Within revTPSS, a free-standing 2D crystal of ZrSn$_3$Se$_8$ [P$\bar{3}$m1, No. 164] (1 layer) is found to have an electron affinity (EA) of 5.79 eV.

The (11$\bar{2}$0) facet of Zn$_5$S$_3$Se$_2$ [R3m, No. 160] (5.9 Å film) was studied in GGA-PBE, where its electron affinity (EA) equals 3.64 eV.

A free-standing 2D crystal of Bi$_2$Sb$_2$SeTe$_5$ [C2/m, No. 12] (1 layer) was studied in rev-vdW-DF2, where its electron affinity (EA) equals 4.67 eV.

Within GGA-PBE, the (10-10) surface of wurtzite GaP [P63mc] (13.4 Å film) is found to have an electron affinity (EA) of 3.85 eV. In experiments on GaP (F-43m), the electron affinity is 4 eV (300 K).

Within PBE+D4, the (001) facet of Li$_2$HOI [Pnma, No. 62] (13.0 Å film) is found to have an electron affinity (EA) of 1.89 eV.

A (001) film of SiO2 (about 9 Å thick, with S for the outermost O) was studied in PBE0@PBE, where its electron affinity (EA) equals 3.34 eV.

The (110) facet of chalcopyrite CuGaSe$_2$ (6.0 Å film) was studied in HSE, where its electron affinity (EA) equals 4.43 eV. In the lab, CuGaSe2 (I-42d) shows an electron affinity of 4 eV.

The (11$\bar{2}$0) facet of Pb$_3$C$_2$Ge [P3m1, No. 156] (8.0 Å film) was studied in LDA, where its electron affinity (EA) equals 4.32 eV.

Within HSE06@PBE, the (100) facet of CsCNS [Pnma, No. 62] (12.3 Å film) is found to have an electron affinity (EA) of 1.13 eV.

The (11$\bar{2}$0) facet of InAlO$_3$ [R3m, No. 160] (6.6 Å film) was studied in r²SCAN, where its electron affinity (EA) equals 4.71 eV.

Within GGA-PBE, a sheet of 1T-HfSe2 [P-3m1] (2 layers) is found to have an electron affinity (EA) of 5.08 eV.

Within PBE+D3, the (11$\bar{2}$0) facet of ilmenite-type MgSnO$_3$ (10.5 Å film) is found to have an electron affinity (EA) of 5.41 eV.